Computed values

We ran DFT (PBE) on a titanium substitutional on zirconium (Ti_{Zr}) in cubic ZrN (1 in 16) and found that its substitutional energy is 0.38 eV.
When a sheet of AsPS3 (P21/c) (1 layer) is calculated with HSE06@PBE, the calculated E_g is 3.01 eV.